When an ultrathin sheet of HfTeS is calculated with r²SCAN+rVV10 (remark: doubtful: it includes the strain energy of another functional's geometry), the mixing enthalpy ΔH<sub>mix</sub> with respect to HfS<sub>2</sub> and HfTe<sub>2</sub> in the same 2D structure is 19.35 meV per atom.